Calculated properties

SrAlVO5 [C2/c, no. 15]
functional: LDA
calculated widest DOS gap near the Fermi level E_F: 2.428 eV
calculated occupied-unoccupied gap: 2.428 eV